Crystal; Symmetry; Case; measured; Functional; Remark; Formation energy [eV per atom]
CdAg4Sc5; P4/mmm, #123; -; -; PBEsol; -; -0.30
ZnH12TeO9; R3; -; -; MACE-MPA-0 (machine-learned potential); -; -1.23
Sr2GeF8; C2/m; -; -; PET-MAD-S 1.6 (machine-learned potential); -; -3.58
Cu5HgPt4; P4/mmm, #123; -; -; PET-OMat-S (machine-learned potential); -; -0.07
MoTa4Si3C8; P3m1, #156; -; -; PET-OMat-S (machine-learned potential); -; 0.11
SnMoSe4; P2/m; -; -; r²SCAN+rVV10; doubtful: it includes the strain energy of another functional's geometry; -0.37
Pt2Hf3Mg; P4/mmm, #123; -; -; r²SCAN; -; -0.65
Sn2Nb; Fddd, #70; -; -; r²SCAN; -; -0.11
Pd4CuSe; C2/m, #12; -; -; PBEsol; -; -0.10
Ni2Ir6Ta; C2/m, #12; -; -; PBEsol; -; -0.22
Lu6Cu2ZnAg3; I4mm; -; -; r²SCAN; -; -0.32
Zn5CdSe2Te4; P3m1, #156; -; -; PBEsol; -; -0.44
LuAlLa2O6; Pm, #6; -; -; MACE-MPA-0 (machine-learned potential); -; -3.49
VC; P6_3/mmc, #194; initial structure: NiAs type; VC (B1, Fm-3m): formation enthalpy = -105.1 kJ/mol (298 K); MS1; -; -0.21
Sn2SSe3; Cm, #8; -; -; r²SCAN+rVV10; doubtful: it includes the strain energy of another functional's geometry; -0.36
Ga4BP5; R3m, #160; -; -; PBEsol; -; -0.26
Cu4AgAl; C2/m; -; -; r²SCAN; -; -0.05
Al2AgS4; P-42m, #111; -; -; rMS-RPBEl; -; -0.66
GaAl3Y4O12; P-1, #2; -; -; PBEsol; -; -3.31
In6S2Te7; C2/m, #12; -; -; PET-MAD-S 1.6 (machine-learned potential); -; -0.46
AlB2N2P; Imm2, #44; -; -; r²SCAN; -; -0.63
TiSnBr6; Fm-3m, #225; -; -; optB86b-vdW; -; -1.14
AuSi4As2; C2/m, #12; -; -; RPA@r²SCAN; -; 0.22
Pb2TeSe6; P-31m, #162; -; -; LAK; doubtful: it includes the strain energy of another functional's geometry; 0.08